We ran r2SCAN on Sr3Ga2Ge4O14 (space group P321) and found that its K0 is 116 GPa. We ran r2SCAN on Li2Mg3Mo5N10 (space group R3m) and found that its G-modulus is 118 GPa and its Young's modulus E is 300 GPa. We ran r2SCAN on Ti4Co7Si4 (space group Fd-3m) and found that its E_f is -0.65 eV atom⁻¹. We ran r2SCAN on IrRuSiP (space group Pmn2₁) and found that its average volume per atom is 13.8 Å3/atom.